First-principles data

crystal; symmetry; system; theory; remark; result
ordered In0.5Ga0.5As0.5Sb0.5; No. 25; -; hybrid DFT (HSE06); -; computed HOMO-LUMO gap 0.190 eV
TiZrLa2O7; No. 74; neutral lanthanum antisite on the zirconium site, 44-atom cell; hybrid DFT (HSE06); doubtful: the k-points may have missed a band edge, or a crossing of bands; computed HOMO-LUMO gap 0.172 eV
Ga3Cu3Se2Te4; No. 9; antimony substitutional on selenium (site 1 of 2), 1 in 4; hybrid DFT (HSE06); -; computed HOMO-LUMO gap 0.000 eV
V2O3F3; P1; -; hybrid DFT (HSE06); -; "computed HOMO-LUMO gap 3.169 eV; maximum atom-resolved spin moment 0.777 μB"
Ca9Sn3O2; P-3m1; -; DFT (LDA); -; computed HOMO-LUMO gap 0.067 eV
ordered In0.75Al0.25P0.5As0.5; No. 5; neutral indium interstitial, 32-atom cell; AM05; -; computed HOMO-LUMO gap 0.000 eV
CrVP2O8F2; P-1; neutral Cr interstitial, 28-atom cell; r2SCAN0; -; "computed HOMO-LUMO gap 1.643 eV; total magnetization of the cell 12 μB; maximum atom-resolved spin moment 2.611 μB"
Ga2Zn3Si3N8; No. 35; antimony substitutional on zinc (4-fold site), 1 in 6; DFT-PBEsol; -; computed HOMO-LUMO gap 0.000 eV